DFT results

We ran DFT (r2SCAN) on ScZr in #63 and found that its colour CIELAB (L*) is 82, its colour CIELAB (a*) is -2, its colour CIELAB (b*) is 1 and its colour CIELAB (C*) is 3. We ran DFT (r2SCAN) on KGeIO₆ in #149 and found that its elastic constant (C11) is 203 GPa, its elastic constant (C12) is 88.6 GPa, its elastic constant (C13) is 20.2 GPa, its elastic constant (C33) is 55.1 GPa, its elastic constant (C44) is 17.3 GPa and its elastic constant (C15) is -7.0 GPa. We ran DFT (r2SCAN) on LaPtCu₂ in #160 and found that its field gradient Vzz (La) is -10.4 ×10²¹ V/m², its field gradient's asymmetry (La) is 0.00, its quadrupole coupling size (La) is 52.0 MHz and its highest NQR line (La) is 11.1 MHz. When Sc₃Ir₂Ga₉ in #71 is calculated with DFT (r2SCAN), the energy of formation is -0.62 eV/atom.